- RuAuGe2 (Pmn21): PET-OMat-S (machine-learned potential) (remark: without LO-TO splitting) ω_max(Γ) 239 cm⁻¹
- TaSiCSn (Pmm2, #25), (001)-plane biaxial strain: -2.4%: GGA-PBE calculated energy gap 0.0 eV